1. chalcopyrite ZnSnP2 in I-42d: AMSET without the carriers' screening of phonons (r2SCAN's bands fitted to HSE06's, with spin-orbit coupling) hole mobility at 900 K (AMSET) 53 cm² V⁻¹ s⁻¹, AMSET power factor S²σ at optimal hole doping at 900 K 66.7 μW/(cm K²), AMSET thermopower at 900 K for 10¹⁹ cm⁻³ hole doping 479 μV K⁻¹, figure of merit zT at 900 K and optimal hole doping, using an assumed value of κ_l 2.10, AMSET hole mobility along the second-best axis at 900 K 53 cm² V⁻¹ s⁻¹, 1/τ_POP (holes, pure crystal, 900 K) 59.6 per ps
2. Ca2ZrO4 in Pbam, no. 55: r2SCAN highest principal lattice thermal conductivity (LTC) at 300 K from an r2SCAN phonon BTE calculation 13.33 W/(m·K)
3. O3-type sodium ferrite: r2SCAN+U calculated E_g (direct) 2.07 eV
4. LiZn2InTe4 in I-42m: HSE06+D3 calculated E_g 2.43 eV